Calculated properties

| crystal | space group | system | method | result |
|---|---|---|---|---|
| Ag₈Cu₇Al | P3m1 | -1.5% [112̄0] uniaxial strain | PBE | strain energy per atom 0.965 meV atom⁻¹; uniaxial stress (+ tensile, − compressive) -1.381 GPa |
| S (elemental sulfur) | P3₁21 | +1.6% (112̄0) biaxial strain | PBE+D3(BJ) | strain energy per atom 2.499 meV atom⁻¹; mean in-plane stress σ∥ (positive = tensile) 1.100 GPa |
| ordered Ge₀.₅Si₀.₅C | P6̄m2 | (0001) in-plane biaxial strain of +1.5%, no out-of-plane cell relaxation | PBE+D3(BJ) | strain energy per atom 12.05 meV atom⁻¹; mean in-plane stress σ∥ (positive = tensile) 8.609 GPa |
| Co₇Pd₃ | P3m1 | -1% [11̄00] uniaxial strain | MEAM (force field) | strain energy per atom 0.879 meV atom⁻¹; uniaxial stress (+ tensile, − compressive) -2.290 GPa |
| cubic cadmium(II) telluride | - | -4.5% [111] uniaxial strain | LDA | strain energy per atom 10.91 meV atom⁻¹; uniaxial stress (+ tensile, − compressive) -2.215 GPa |
| NaLaZr2O6 | I-42m | -3% biaxial strain in the (001) plane | SevenNet-0 (machine-learned potential) | strain energy per atom 20.67 meV atom⁻¹; mean in-plane stress σ∥ (positive = tensile) -8.164 GPa |
| Fe₂CoPtNi₄ | Pmm2 | +4.5% [010] uniaxial strain | MACE-MPA-0 (machine-learned potential) | strain energy per atom 14.55 meV atom⁻¹; uniaxial stress (+ tensile, − compressive) 8.917 GPa |
| Cd₄SnSiO₈ | I4̄ | +0.75% [001] uniaxial strain | PBE | strain energy per atom 0.133 meV atom⁻¹; uniaxial stress (+ tensile, − compressive) 0.349 GPa |